tetragonal GaAl2P2As (space group I-4m2, #119); rSCAN; hole mass (harmonic mean over directions) 0.281 m_e
Ba2AgAsO6 (space group I4/m); DFT (PBEsol); hole mass (harmonic mean over directions) 2.667 m_e; shear modulus (Hill average) 37.44 GPa; Young's modulus (Hill average) 101.2 GPa; elastic constant C11 218.6 GPa; elastic constant C12 77.43 GPa
trigonal SrSnSeO6 (space group P312, #149); DFT (LDA); hole mass (harmonic mean over directions) 4.343 m_e
tetragonal MgHgSi2Sb4 (space group I-4, #82); TASK; hole mass (harmonic mean over directions) 0.158 m_e
BeZn2S3 (space group Imm2); AM05; hole mass (harmonic mean over directions) 0.463 m_e
tetragonal Rb2ZrClBr5 (space group I4mm, #107); mBEEF (remark: doubtful); hole mass (harmonic mean over directions) 1.392 m_e
monoclinic KTlAg4Nb2S8 (space group Pm, #6); DFT (PBEsol); hole mass (harmonic mean over directions) 1.124 m_e
triclinic Ba4SnGe3O12 (space group P1, #1); hybrid DFT (HSE06); hole mass (harmonic mean over directions) 3.394 m_e; energy of mixing from BaGeO3 and BaSnO3 in the P212121 structure 16.16 meV/atom
BaH4O2BrCl (space group Cm); DFT (PBEsol) (remark: doubtful); hole mass (harmonic mean over directions) 2.857 m_e
monoclinic SrGeAs2O8 (space group C2/m, #12); mBEEF (remark: doubtful); hole mass (harmonic mean over directions) 2.077 m_e
trigonal Mg2Hg2SSe3 (space group P3m1, #156); r2SCAN+D3(BJ); hole mass (harmonic mean over directions) 0.290 m_e
LiNbO3-type MgTiO3 (space group R3c); MVS; hole mass (harmonic mean over directions) 1.935 m_e
trigonal Ba2MgO3 (space group P-3m1, #164); DFT (r2SCAN); hole mass (harmonic mean over directions) 1.050 m_e
monoclinic Mg3ZrTi2N6 (space group C2/m, #12); DFT (PBEsol); hole mass (harmonic mean over directions) 0.424 m_e; shear modulus (Hill average) 148.6 GPa; Young's modulus (Hill average) 358.1 GPa; highest zone-centre vibration of the computed cell 682.9 cm⁻¹; energy of mixing from MgTiN2 and MgZrN2 in the R-3m structure 22.20 meV/atom; Poisson's ratio (Hill average) 0.205
rhombohedral Cd3PbSe4 (space group R3m, #160); optB88-vdW; hole mass (harmonic mean over directions) 0.780 m_e
tetragonal Pb3HfTi2O9 (space group P4mm, #99); DFT (r2SCAN); hole mass (harmonic mean over directions) 0.543 m_e
hexagonal K4Na2AsSb (space group P-6m2, #187); r2SCAN+rVV10; hole mass (harmonic mean over directions) 0.716 m_e
rhombohedral Ba2AgAs (space group R-3m, #166); DFT (PBEsol); hole mass (harmonic mean over directions) 1.394 m_e; shear modulus (Hill average) 11.80 GPa; Young's modulus (Hill average) 30.23 GPa; elastic constant C11 43.37 GPa; elastic constant C12 14.24 GPa
cubic Sr2Sn (space group Fm-3m, #225); DFT (r2SCAN); hole mass (harmonic mean over directions) 0.568 m_e; shear modulus (Hill average) 17.58 GPa; Young's modulus (Hill average) 43.35 GPa; elastic constant C11 57.49 GPa; elastic constant C12 11.81 GPa
cubic YSeCl (space group F-43m, #216); DFT (r2SCAN) (remark: doubtful); hole mass (harmonic mean over directions) 0.709 m_e
monoclinic Rb2LiIrI5Br (space group Cm, #8); DFT (r2SCAN) (remark: doubtful); hole mass (harmonic mean over directions) 1.948 m_e
rhombohedral TlNO3 (space group R3m, #160); TASK (remark: doubtful); hole mass (harmonic mean over directions) 3.989 m_e
Sc2Al2GeO8 (space group C2/m); r2SCAN+D3(BJ); hole mass (harmonic mean over directions) 1.736 m_e
Cd3HgSSeTe2 (space group Cm); TPSS; hole mass (harmonic mean over directions) 0.112 m_e
rhombohedral CsNa2LaI6 (space group R3, #146); DFT (r2SCAN) (remark: doubtful); hole mass (harmonic mean over directions) 1.860 m_e
tetragonal LaMgAsO (space group P4/nmm, #129); DFT (r2SCAN) (remark: doubtful); hole mass (harmonic mean over directions) 0.494 m_e
monoclinic RbKLaYO4 (space group P2/m, #10); DFT (LDA); hole mass (harmonic mean over directions) 1.108 m_e; shear modulus (Hill average) 47.27 GPa; Young's modulus (Hill average) 120.1 GPa; highest zone-centre vibration of the computed cell 489.4 cm⁻¹; energy of mixing from K2LaYO4 and Rb2LaYO4 in the P2/m structure 0.173 meV/atom; Poisson's ratio (Hill average) 0.270
CdTlP3O6 (space group R3); MGGAC (remark: doubtful); hole mass (harmonic mean over directions) 1.789 m_e
monoclinic CaAs2S3O (space group Cm, #8); DFT (PBEsol); hole mass (harmonic mean over directions) 1.237 m_e
rhombohedral Cs3KBeBi2 (space group R3m, #160); HLE16; hole mass (harmonic mean over directions) 2.649 m_e
orthorhombic Zr3Pd4Bi3As (space group I222, #23); hybrid DFT (HSE06); hole mass (harmonic mean over directions) 0.349 m_e; energy of mixing from Zr3Pd4As4 and Zr3Pd4Bi4 in the I-42m structure 29.32 meV/atom
rhombohedral Ca2AuN (space group R3m, #160); DFT (LDA); hole mass (harmonic mean over directions) 2.567 m_e